Calculated properties

Formula & Space group & Case & Method & Electronic density of states near the Fermi level (within about 0.4 eV) [states/eV per atom] \\
\hline
W$_2$TiMoSi$_4$ & Pmm2, no. 25 & neutral Ti vacancy (next to 6 Si, 2 Ti and 4 W), 32-atom supercell & r2SCAN meta-GGA & 0.425 \\
Zr6NO & R-3 & S substituting for N, 1 in 4 & r2SCAN+SOC & 0.585 \\
TiNi$_4$Cu & F-43m, no. 216 & substitutional Hf on the Ti site, site fraction 1/4 & vdW-DF3-opt1 & 0.721 \\
LaPdAl$_{11}$ & C2/m, no. 12 & substitutional Co on the Pd site, site fraction 1/4 & r2SCAN meta-GGA & 0.415 \\